DFT results

CH2OH on Rh(100) by rev-vdW-DF2 -> nearest-neighbour C_ads–Rh_surf distance 2.06 Å, nearest-neighbour O_ads–Rh_surf distance 2.25 Å, carbon–hydrogen bond length in the adsorbate 1.10 Å, carbon–oxygen bond length in the adsorbate 1.45 Å, oxygen–hydrogen bond length in the adsorbate 0.98 Å